First-principles data

w-boron nitride [P6_3mc, #186], -0.75% (0001) biaxial strain
functional: PET-OMAD-S (machine-learned potential)
softest optical mode frequency at q = 0 (negative if unstable): 447.4 cm⁻¹

Ta3NiSi4 [Pm, #6], -1.5% (001) biaxial strain
functional: DFT (PBEsol)
maximum first-shell Ni–neighbour separation r_max: 2.981 Å
strain component in the direction normal to (001): 2.899 %